| formula | space group | measured | functional | remark | ΔH<sub>f</sub> [eV atom⁻¹] |
|---|---|---|---|---|---|
| As<sub>4</sub>Cd<sub>2</sub>Ge | Pnma | - | DFT-r2SCAN | - | -0.15 |
| Ga<sub>2</sub>Mg<sub>4</sub>Sr | Cmmm | - | optB88-vdW | doubtful: it includes the strain energy of another functional's geometry | -0.27 |
| Se<sub>3</sub>Ti<sub>2</sub> | R-3 | - | WC | doubtful: it includes the strain energy of another functional's geometry | -1.22 |
| Ag<sub>2</sub>CaSe<sub>4</sub>Te | Imma | - | DFT (LDA) | doubtful: it includes the strain energy of another functional's geometry | -0.46 |
| BCo<sub>3</sub> | I-42m | - | DFT-HSE06 | doubtful: it includes the strain energy of another functional's geometry | -0.13 |
| vacancy-ordered double perovskite Br<sub>6</sub>Cs<sub>2</sub>Te | Fm-3m | - | DFT-HSE06 | - | -1.22 |
| Cu3VSe4 | P-43m | - | AM05 | - | -0.47 |
| La3Ag2Ga4 | C2/m | - | PET-OMat-S (machine-learned potential) | - | -0.56 |
| Al<sub>2</sub>Ir<sub>2</sub>NiRu<sub>3</sub> | P4/mmm | - | optB88-vdW | doubtful: it includes the strain energy of another functional's geometry | -0.27 |
| AlMo<sub>5</sub>PtTi | Pmm2 | - | DFT-PBEsol | - | -0.25 |
| LiN<sub>3</sub> | R-3m | LiN3 (C2/m): formation enthalpy 0.0282 eV/atom (298 K) | DFT-PBEsol | - | -0.23 |
| H<sub>2</sub>HfSe | R-3m | - | r2SCAN+rVV10 | doubtful: it includes the strain energy of another functional's geometry | -0.87 |